First-principles data

When heavily doped InGaZnO4 (R3m) in which 3.1×10²¹ tantalum atoms per cm³ replace 25% of the gallium atoms (crystal with Ga and Zn in separate layers, periodic array of neutral dopants, at the undoped r2SCAN lattice, no spin-orbit coupling) is calculated with HSE06 on r2SCAN geometries (remark: not checked against measurements; dopant states pin the Fermi level, so the carrier count is an estimate), the mean energy of the lowest minority-spin Ta d level in the conduction band (above the valence band edge) is 5.61 eV, the bottom of the lowest minority-spin Ta d level in the conduction band (above the valence band edge) is 5.58 eV, the top of the lowest minority-spin Ta d level in the conduction band (above the valence band edge) is 5.69 eV, the filling of the lowest minority-spin Ta d level in the conduction band is 0.0 % and the share on Ta of the lowest minority-spin Ta d level in the conduction band is 62 %.